{"compound": "ordered Mg0.25Zn0.75Se", "space_group": "Pmm2", "method": "GGA-PBE", "total (electronic + ionic) dielectric constant": 9.8}
{"compound": "tin disulfide", "space_group": "Fd-3m", "system": "+2% [110] uniaxial strain", "method": "GGA-PBEsol", "remark": "doubtful", "total (electronic + ionic) dielectric constant": 13.8, "measured": "unstrained SnS2 (P-3m1): static permittivity 17.8 (in the basal plane, infrared reflectivity)"}
{"compound": "magnesium sulfide", "space_group": "P6_3mc", "system": "+1% biaxial strain parallel to (0001)", "method": "GGA-PBEsol", "total (electronic + ionic) dielectric constant": 6.8, "measured": "unstrained MgS (rock salt, Fm-3m): static permittivity 11"}
{"compound": "zinc telluride", "method": "GGA-PBE", "remark": "doubtful", "total (electronic + ionic) dielectric constant": 11.9, "measured": "static permittivity 9.86 (298 K)"}
{"compound": "actinium iodide", "space_group": "P6_3/m", "method": "r2SCAN meta-GGA", "total (electronic + ionic) dielectric constant": 9.1}
{"compound": "ordered Mg0.5Zn0.5O", "space_group": "P3m1", "system": "+2% biaxial strain parallel to (0001)", "method": "GGA-PBE", "total (electronic + ionic) dielectric constant": 8.3}
{"compound": "copper(I) bromide-IV", "system": "+2.25% biaxial strain parallel to (001)", "method": "PBE+D3(BJ)", "remark": "doubtful: the cell may not be fully relaxed", "total (electronic + ionic) dielectric constant": 10.9, "measured": "unstrained CuBr (F-43m): static permittivity 7.9 (295 K)"}
{"compound": "K4Cl3Br", "space_group": "R-3m", "system": "+3% biaxial strain in the (0001) plane", "method": "GGA-PBEsol", "total (electronic + ionic) dielectric constant": 5.7}